Simulation summary

ZrMn6AlSn5 [P-6m2], neutral Al-on-Sn antisite (site 3 of 4), 39-atom cell
functional: SOGGA
remark: doubtful
net spin moment of the cell: 36.64 μB

rhombohedral Cl6 Ge1 Li2 Pb1 [R3], neutral Ge on the Cl site (site 2 of 2), 40-atom cell
functional: BEEF-vdW
net spin moment of the cell: 0.999 μB
largest spin moment on one atom: 0.306 μB

monoclinic C1 F1 Sr1 [C2/m], B substituting for C, 1 in 8
functional: r2SCAN
net spin moment of the cell: 1 μB
largest spin moment on one atom: 0.192 μB

chi-WCo3, vanadium substituting for Co, 1 in 18
functional: HSE06
remark: doubtful
net spin moment of the cell: 16.91 μB

cubic Ba2 Ir1 O6 Zn1 [Fm-3m], S substituting for O, 4.17% S
functional: r2SCAN
remark: not the ground state
net spin moment of the cell: 11.98 μB
largest spin moment on one atom: 1.302 μB

rhombohedral C2 Li1 Lu1 O6 [R-3], Cd substituting for Lu, 1 in 4
functional: LDA+U
net spin moment of the cell: 0.999 μB
largest spin moment on one atom: 0.065 μB

ilmenite-type MgTiO3, Cu substituting for Ti, 7.14% Cu
functional: r2SCAN
net spin moment of the cell: 1 μB
largest spin moment on one atom: 0.553 μB

orthorhombic Ba2 O6 Sn1 Ti1 [Pmm2], As substituting for O (site 1 of 5), 1 in 24
functional: r2SCAN+rVV10
net spin moment of the cell: 1 μB
largest spin moment on one atom: 0.399 μB

Ca2LaAgF8 [I4/mmm], neutral Ca vacancy, 24-atom cell
functional: TASK
net spin moment of the cell: 2 μB
largest spin moment on one atom: 0.634 μB

perovskite BaSnO3, Nb substituting for Ba, 1 in 8
functional: r2SCAN
remark: doubtful
net spin moment of the cell: 1.754 μB
largest spin moment on one atom: 0.953 μB

monoclinic Al1 O4 W1 [C2/m], Pt substituting for Al, 1 in 8
functional: r2SCAN
net spin moment of the cell: 1 μB
largest spin moment on one atom: 0.298 μB

monoclinic As2 Ga5 N2 P1 [Cm], neutral As vacancy defect (site 2 of 2), 30-atom cell
functional: BLYP
remark: doubtful: the moment doesn't fit the electron count, so bands are partly filled on this k-mesh
net spin moment of the cell: 0.755 μB
largest spin moment on one atom: 0.225 μB

cubic Hg1 Mg3 Se4 [P-43m], Tl substituting for Hg, 1 in 4
functional: r2SCAN
net spin moment of the cell: 0.926 μB
largest spin moment on one atom: 0.185 μB

trigonal O6 Os1 Ru1 Sr1 [P312], N substituting for O, 5.56% N
functional: LDA
remark: doubtful: the moment doesn't fit the electron count, so bands are partly filled on this k-mesh
net spin moment of the cell: 0.657 μB
largest spin moment on one atom: 0.644 μB

hexagonal Ca2 I1 N1 [P63/mmc], La substituting for Ca, 1 in 16
functional: TASK
net spin moment of the cell: 1 μB
largest spin moment on one atom: 0.160 μB

KPF6 [R-3], O substituting for F, 16.7% O
functional: r2SCAN+rVV10
net spin moment of the cell: 1 μB
largest spin moment on one atom: 0.746 μB

cubic Hf1 Ni4 Si4 Ti3 [P-43m], neutral Ni on the Si site (site 2 of 2), 24-atom cell
functional: mBJ
remark: doubtful
net spin moment of the cell: 0.427 μB
largest spin moment on one atom: 0.174 μB

CdI2-type SiS2 [P-3m1], Nb substituting for Si, 6.25% Nb
functional: MS1
net spin moment of the cell: 0.995 μB
largest spin moment on one atom: 0.635 μB

rhombohedral Ca1 Ni4 O8 [R-3m], Co substituting for Ni (site 1 of 2), 1 in 8
functional: HSE06
net spin moment of the cell: 3 μB
largest spin moment on one atom: 1.727 μB

cubic Ba2 Fe1 La1 O6 [Fm-3m], neutral Ba vacancy defect, 30-atom cell
functional: r2SCAN+rVV10
remark: not the ground state
net spin moment of the cell: 11 μB
largest spin moment on one atom: 2.506 μB

ZrS3 [P21/m], Bi substituting for Zr, 1 in 8
functional: rVV10
net spin moment of the cell: 1 μB
largest spin moment on one atom: 0.120 μB

hexagonal Te1 Zn1 [P6422], Ti substituting for Zn, 1 in 12
functional: PBEsol+SOC
remark: doubtful: the moment doesn't fit the electron count, so bands are partly filled on this k-mesh
net spin moment of the cell: 1.886 μB
largest spin moment on one atom: 1.358 μB
largest orbital moment on one atom, in size: 0.051 μB

ferroelectric LiNbO3, Gd substituting for Nb, 1 in 8
functional: PBEsol+U+SOC
net spin moment of the cell: 5.002 μB
largest spin moment on one atom: 6.741 μB
largest orbital moment on one atom, in size: 0.006 μB

rhombohedral O4 V2 Zn1 [R3m], neutral O vacancy defect (site 4 of 4), 28-atom cell
functional: r2SCAN+D3(BJ)-ATM
net spin moment of the cell: 16 μB
largest spin moment on one atom: 1.663 μB

monoclinic Cd2 Mg3 Se8 Zn3 [Pm], Ga substituting for Zn (site 2 of 3), 1 in 6
functional: r2SCAN
remark: doubtful: the moment doesn't fit the electron count, so bands are partly filled on this k-mesh
net spin moment of the cell: 0.667 μB
largest spin moment on one atom: 0.170 μB

tetragonal B1 Cr1 Zr1 [P4/nmm], neutral Zr vacancy defect, 24-atom cell
functional: HSE06
remark: doubtful
net spin moment of the cell: 1.832 μB

wurtz-stannite AgCd2GaS4, Co substituting for Ga, 1 in 4
functional: N12
remark: doubtful: the moment doesn't fit the electron count, so bands are partly filled on this k-mesh
net spin moment of the cell: 3.869 μB
largest spin moment on one atom: 2.299 μB

tetragonal H6 Mg2 Sr1 [P4/mmm], neutral H vacancy defect (site 3 of 3), 72-atom cell
functional: vdW-DF
remark: doubtful: a missing or small moment may come from starting with too little spin, or none
net spin moment of the cell: 0.000 μB
largest spin moment on one atom: 0.000 μB

orthorhombic Au1 Na1 O2 [Cmcm], Ni substituting for Au, 1 in 8
functional: r2SCAN+rVV10
net spin moment of the cell: 1 μB
largest spin moment on one atom: 0.672 μB

orthorhombic Mn2 S4 Sn1 [Cmmm], Br substituting for S (5-fold site), 1 in 16
functional: r2SCAN+rVV10
remark: doubtful
net spin moment of the cell: 0.000 μB
largest spin moment on one atom: 4.435 μB

cubic Au3 Se4 Ta1 [P-43m], neutral Se on the Au site, 32-atom cell
functional: r2SCAN
net spin moment of the cell: 1 μB
largest spin moment on one atom: 0.295 μB

rhombohedral Cs2 K2 Sb2 Zn1 [R-3m], Ge substituting for Sb, 1 in 8
functional: HSE06
net spin moment of the cell: 1 μB
largest spin moment on one atom: 0.251 μB